Formula & Symmetry & Case & Method & Remark & e²qQ/h for ¹¹B [MHz] \\
\hline
cubic BN & F-43m & Mn$_{B}$, charge 0, spin 2, about D2d symmetry, nucleus: B with 4 N at 1.54 to 1.58 Å, 2.6 Å from the atom with the most spin, mean of 8 alike & PBEsol on HSE06 geometries & the ground state is unsure; the sign means little, as η is near 1 & -0.23 \\